Computed values

When the reaction PC8H19O3* → C8H18 + PHO3* at a full inhibitor layer of octylphosphonic acid (bound by OctPO3H2 → PC8H18O3* + ½ H2; 5.4 per nm²) on clean (110) surface of tungsten (1.48 nm² supercell) is calculated with rev-vdW-DF2//r²SCAN+rVV10 (remark: r2SCAN+rVV10 missed its lab check on layers' densities and losses; other bonds change too; the products may lie far above their lowest places), the reaction energy (to the adsorbed products) is -0.50 eV.